DFT results

A C atom (in C9H24HfN3; bonded to 3 H and N; one of 3 alike) of the adsorbed product of the step O-H* + Hf(NEtMe)4 → O-Hf(NEtMe)3* + HNEtMe on hydroxylated (-111) surface of monoclinic ZrO2 (2.3 terminal OH/nm², 2.3 bridging OH/nm², 2.3 H2O/nm²) (coverage 0.75 per nm²) was studied in HSE06 ΔSCF on r²SCAN+rVV10 geometries (remark: its lab check passed, but had no case like this; the product may have lower forms), where its C 1s core-level binding energy (CLBE, from the surface's pre-adsorption vacuum level, aligned to one measured peak) equals 290.09 eV. Within HSE06 ΔSCF on r²SCAN+rVV10 geometries, a C atom (in C4F5; bonded to 2 F and C; C-F 1.32 Å, C-C 1.33 Å) of reacted hexafluorobutadiene (split into C4F5 (on O) and F (on Hf)) on aminated monoclinic HfO2(001), with 3.8 bridging NH2 and 3.8 bridging OH per nm² (coverage 0.95 per nm²) (remark: its lab check passed, but had no case like this; the surface is metastable, as it has a lower form; other products may be lower; less sure, as electrons probably drifted into a level that the hole pulls down) is found to have a C 1s core-level binding energy (CLBE, from the surface's pre-adsorption vacuum level, aligned to one measured peak) of 294.17 eV. Within PBEsol ΔSCF on r²SCAN+rVV10 geometries, a C atom (bonded to 3 H and C; one of 2 alike) of intact adsorbed acetone on bare Ge(100), with buckled dimers (p(2×2)) (coverage 0.78 per nm²) is found to have a C 1s core-level binding energy (CLBE, from the surface's pre-adsorption vacuum level, aligned to one measured peak) of 289.08 eV. Within RPBE ΔSCF on r²SCAN+rVV10 geometries, a C atom (bonded to 3 H and Si; one of 3 alike) of intact adsorbed SiMe3(NMe2) on clean Pd(111) (coverage 0.95 per nm²) (remark: its lab check passed, but had no case like this) is found to have an E_B(C 1s) (E_F = 0, calibrated to one experimental line) of 283.72 eV. Within PBEsol ΔSCF on r²SCAN+rVV10 geometries, a C atom (bonded to H, 2 C and Hf; one of 10 alike) of intact adsorbed HfCp2Cl2 on dried non-crystalline SiO2 with strained, surface-exposed Si and free OH at an areal density of 1.4 nm⁻² (coverage 0.69 per nm²) (remark: its lab check passed, but had no case like this; one small patch, and a learned potential made the glass; the surface is metastable, as it has a lower form) is found to have a C 1s core-level binding energy (CLBE, from the surface's pre-adsorption vacuum level, aligned to one measured peak) of 291.14 eV. Within r²SCAN ΔSCF on r²SCAN+rVV10 geometries, a C atom (in a molecule with no bond to the surface; bonded to 2 O and C) of intact adsorbed EtCOOH on (2×1)-reconstructed Si(100) surface with one Si–OH and one Si–H per dimer, all Si–OH on the same side of the row (coverage 0.85 per nm²) (remark: the surface is metastable, as it has a lower form; at best metastable, as a reacted form is lower; less sure, as electrons probably drifted into a level that the hole pulls down) is found to have a C 1s core-level binding energy (CLBE, from the surface's pre-adsorption vacuum level, aligned to one measured peak) of 293.53 eV. A C atom (in C6H17HfN2O; bonded to 3 H and C; one of 2 alike) of the adsorbed product of the step O-Hf(NEtMe)3* + H2O → O-Hf(NEtMe)2(OH)* + HNEtMe (earlier: Hf(NEtMe)4 binds at O-H and loses NEtMe as HNEtMe) on amorphous InGaZnO4 with 6.9 OH per nm² (coverage 0.86 per nm²) was studied in r²SCAN ΔSCF on r²SCAN+rVV10 geometries (remark: its lab check passed, but had no case like this; one small patch, and a learned potential made the glass; the surface is metastable, as it has a lower form; the product may have lower forms), where its C 1s core-level binding energy (CLBE, from the surface's pre-adsorption vacuum level, aligned to one measured peak) equals 289.00 eV. A C atom (in C9H21O3Ti; bonded to 3 H and C; one of 6 alike) of the adsorbed product of the step O-H* + Ti(OiPr)4 → O-Ti(OiPr)3* + iPrOH on chlorinated α-phase Al2O3(0001) bearing 5.1 terminal chlorine (Cl) and 5.1 bridging OH groups per nm² (coverage 0.73 per nm²) was studied in r²SCAN ΔSCF on r²SCAN+rVV10 geometries (remark: its lab check passed, but had no case like this; the product may have lower forms), where its C 1s core-level binding energy (CLBE, from the surface's pre-adsorption vacuum level, aligned to one measured peak) equals 291.22 eV. Within RPBE ΔSCF on r²SCAN+rVV10 geometries, a C atom (bonded to H and 2 C, and to Ir of the surface; one of 3 alike) of intact adsorbed HfCp(NMe2)3 on clean Ir(111) (coverage 0.98 per nm²) (remark: its lab check passed, but had no case like this; partly dissociated, with a bond stretched by over 18%) is found to have an E_B(C 1s) (E_F = 0, calibrated to one experimental line) of 283.71 eV. A C atom (in C10H31N5Ta, which has no bond to the surface; bonded to 3 H and N; one of 10 alike) of reacted Ta(NMe2)5 (turned into C10H31N5Ta (with H from the slab, with no bond to the surface)) on β-Si3N4 (0001) with surface densities of 6.0 nm⁻² for OH and 6.0 nm⁻² for NH (coverage 0.67 per nm²) was studied in r²SCAN ΔSCF on r²SCAN+rVV10 geometries (remark: its lab check passed, but had no case like this; the surface is metastable, as it has a lower form; other products may be lower), where its C 1s core-level binding energy (CLBE, from the surface's pre-adsorption vacuum level, aligned to one measured peak) equals 291.88 eV. A C atom (bonded to 3 H and Al, and to Ti of the surface) of intact adsorbed AlMe3 on bare anatase TiO2(101) (coverage 0.86 per nm²) was studied in PBEsol ΔSCF on r²SCAN+rVV10 geometries (remark: its lab check passed, but had no case like this), where its C 1s core-level binding energy (CLBE, from the surface's pre-adsorption vacuum level, aligned to one measured peak) equals 288.68 eV. Within HSE06 ΔSCF on r²SCAN+rVV10 geometries, a C atom (bonded to O and 2 C, and to O of the surface) of intact adsorbed hexafluoroacetylacetone (enol) on hydroxyl-terminated wurtzite ZnO(0001) with bridging OH at a surface density of 5.6 nm⁻² (coverage 0.92 per nm²) (remark: its lab check passed, but had no case like this; the slab has an unscreened polarization field; the slab's own field lowers the top's lines by roughly 0.2 eV against the substrate's; a bond of the surface opens) is found to have a C 1s core-level binding energy (CLBE, from the surface's pre-adsorption vacuum level, aligned to one measured peak) of 291.67 eV. A C atom (bonded to H, 2 C and Ru; one of 3 alike) of intact adsorbed RuCp2 on pristine (001) facet of C54-type TiSi2 (coverage 0.64 per nm²) was studied in PBEsol ΔSCF on r²SCAN+rVV10 geometries (remark: its lab check passed, but had no case like this; the thin slab distorts; the surface is metastable, as it has a lower form; partly dissociated, with a bond stretched by over 18%; a bond of the surface opens), where its E_B(C 1s) (E_F = 0, calibrated to one experimental line) equals 284.29 eV. Within PBEsol ΔSCF on r²SCAN+rVV10 geometries, a C atom (bonded to O and Co, and to 2 Ru of the surface) of intact adsorbed Co(CO)3(NO) on clean Ru(0001) (coverage 0.99 per nm²) (remark: its lab check passed, but had no case like this; partly dissociated, with a bond stretched by over 18%) is found to have an E_B(C 1s) (E_F = 0, calibrated to one experimental line) of 285.58 eV. Within RPBE ΔSCF on r²SCAN+rVV10 geometries, a C atom (in C6H18HfN3; bonded to 3 H and N; one of 6 alike) of the adsorbed product of the step Hf(NMe2)4 → Hf(NMe2)3* + NMe2* on bare Pt(111) (coverage 0.94 per nm²) (remark: its lab check passed, but had no case like this; the program warned about the relaxation's electronic state; the product may have lower forms; the hole is probably overscreened in this small cell; a charge-transfer final state, so the main line may lie higher) is found to have an E_B(C 1s) (E_F = 0, calibrated to one experimental line) of 285.70 eV. A C atom (in C4H10GaO3; bonded to 2 H, O and C) of the adsorbed product of the step O-GaEt2* + O3 → O-GaEt(CH2CH2-OOOH)* (earlier: GaEt3 binds at O-H and loses Et as C2H6) on hydroxylated (010) surface of β-Ga2O3 with OH densities of 5.8 nm⁻² (terminal) and 5.8 nm⁻² (bridging) (coverage 0.73 per nm²) was studied in r²SCAN ΔSCF on r²SCAN+rVV10 geometries (remark: its lab check passed, but had no case like this; the product may have lower forms), where its C 1s core-level binding energy (CLBE, from the surface's pre-adsorption vacuum level, aligned to one measured peak) equals 291.46 eV. A C atom (bonded to 3 H and Al; C-Al 1.97 Å) of intact adsorbed AlMe2Cl on AlN(10-10) with coadsorbed NH2 and H, one on each first-layer Al and N atom, respectively (coverage 1.08 per nm²) was studied in r²SCAN ΔSCF on r²SCAN+rVV10 geometries (remark: its lab check passed, but had no case like this), where its C 1s core-level binding energy (CLBE, from the surface's pre-adsorption vacuum level, aligned to one measured peak) equals 287.60 eV. Within r²SCAN ΔSCF on r²SCAN+rVV10 geometries, a C atom (bonded to 2 H, O and C; one of 4 alike) of intact adsorbed Si(OEt)4 on clean Cu(111) (coverage 0.67 per nm²) (remark: its lab check passed, but had no case like this) is found to have an E_B(C 1s) (E_F = 0, calibrated to one experimental line) of 286.71 eV. Within PBEsol ΔSCF on r²SCAN+rVV10 geometries, a C atom (in C4H9S; bonded to 3 H and C) of reacted BuSH (split into C4H9S (on Si) and H (on Si)) on clean NiSi(010) (Pnma setting, b the shortest axis) (coverage 0.89 per nm²) (remark: its lab check passed, but had no case like this; the thin slab distorts; the surface is metastable, as it has a lower form; other products may be lower; the hole is probably overscreened in this small cell) is found to have an E_B(C 1s) (E_F = 0, calibrated to one experimental line) of 285.09 eV. A C atom (in C9H17HfN2; bonded to H, 2 C and Hf; one of 5 alike) of reacted HfCp(NMe2)3 (split into C9H17HfN2 (on O) and C2H6N (on Sn)) on clean rutile SnO2(110) (coverage 0.78 per nm²) was studied in r²SCAN ΔSCF on r²SCAN+rVV10 geometries (remark: its lab check passed, but had no case like this; other products may be lower), where its C 1s core-level binding energy (CLBE, from the surface's pre-adsorption vacuum level, aligned to one measured peak) equals 290.78 eV.